First-principles data

Compound  Space group  Theory  Tuned short-range Fock exchange fraction α [%]  Spread Ω of the Wannier function used in the optimal tuning [Å²]
KAcS2  R-3m  an optimally tuned hybrid (PBE-based)  35.5  2.38
YI3  R-3, rhombohedral  an optimally tuned hybrid (PBE-based)  46.8  2.40
PdRb2Se2  Immm, orthorhombic  an optimally tuned hybrid (PBE-based)  30.2  2.54
Tc2CdO7S  P3m1, trigonal  an optimally tuned hybrid (PBE-based)  33.1  4.29
ScCuBaSe3  Cmcm, orthorhombic  an optimally tuned hybrid (PBE-based)  33.9  2.71
InCsSCl2  Pnma, orthorhombic  an optimally tuned hybrid (PBE-based)  31.1  2.19
In2ICl  R-3m, rhombohedral  an optimally tuned hybrid (PBE-based)  35.9  2.86
Nb2AgNaO6  R3, rhombohedral  an optimally tuned hybrid (PBE-based)  42.1  0.72
AlInAg2Te4  I-4, tetragonal  an optimally tuned hybrid (PBE-based)  32.5  3.15
GaSr2SbO6  I4/m, tetragonal  an optimally tuned hybrid (PBE-based)  26.7  1.06
Zn2P2Se6  P-31m  an optimally tuned hybrid (PBE-based)  31.0  2.33
Cs2Br3Cl3  R3m, rhombohedral  an optimally tuned hybrid (PBE-based)  44.1  8.04